Calculated properties

DFT-PBEsol run on SiO2 (amorphous, surface OH: 4.1 nm⁻²), band of the symmetric C-H stretch of CH3 bonded to N (2 modes per cell) at the reacting site after the step O-H* + O-Hf(C5H5)(NMe2)2* → (O)2Hf(C5H5)(NMe2)* + HNMe2 (earlier: HfCp(NMe2)3 binds at O-H and loses NMe2 as HNMe2), cell covering 1.5 square nanometres (remark: not checked against measurements; one small patch, and a learned potential made the glass; the product may have lower forms) finished: IR intensity per cell with the field normal to the surface = 320 km/mol
B2GP-PLYP-D3(BJ)//ωB97X-D3(BJ) run on the gas-phase dissociative electron attachment e⁻ + SiF3(NEtMe) → SiF3 + NEtMe⁻ (remark: not checked against measurements) finished: thermochemical reaction threshold ΔE(0 K) = 3.92 eV